DFT (r2SCAN) run on amorphous InGaZnO4 (a-InGaZnO4), O atom (bonded to 2 In and 1 Ga; 3.77 Å from the defect) at interstitial H (charge -1; as H on metal; nearest metals In at 1.7 Å, Ga at 1.9 Å, Ga at 2.9 Å, In at 3.4 Å and In at 3.5 Å) (remark: such values missed their lab check; a learned potential made the glass; usually not the lowest form at this charge) finished: ¹⁷O quadrupolar coupling constant C_Q = 6.26 MHz, electric-field-gradient (EFG) asymmetry η = 0.25